CaNbVO6 [P-1], P-1 order with 67% unlike pairs
functional: r²SCAN
density: 3.974 g cm⁻³
mean nearest-neighbour distance: 1.841 Å
lattice parameter along the a axis: 5.174 Å
b lattice parameter: 7.034 Å
lattice parameter c: 7.369 Å

C4H11NO2Te [Pmn21]
functional: HSE06+D3
volume per atom: 9.5 A^3/atom